Calculated properties

[r²SCAN] CaNb2N2 (space group R-3m, no. 166): enthalpy of formation = -1.1 eV atom⁻¹
[r2SCAN+rVV10] ZnTlAs (space group P63/mmc): net magnetic moment μ = 0.0 μ_B/atom
[r²SCAN] LaTaN3 (space group Pbam, no. 55): enthalpy of formation = -1.4 eV atom⁻¹
[r²SCAN] LiGdCuI5 (space group Cc, no. 9): volume = 37 Å³/atom
[r²SCAN] europium oxychloride (EuOCl) (space group R-3m, no. 166): crystal density = 5.37 g/cm^3, cohesive energy of the solid = 4.97 eV atom⁻¹ [experimental value: EuOCl (P4/nmm): density 6.42 g/cm³]
[r2SCAN+U] LiFeMoO4 (space group Imma, no. 74): crystal density = 4.89 g/cm^3, E_hull (compound itself excluded from the hull) = 54 meV/atom
[r²SCAN] orthorhombic BeSiN2 (space group Pna21): electronic contribution to the dielectric constant from r2SCAN = 4.27
[r²SCAN] MnCoSi4 (space group P4/mmm): volume = 12 Å³/atom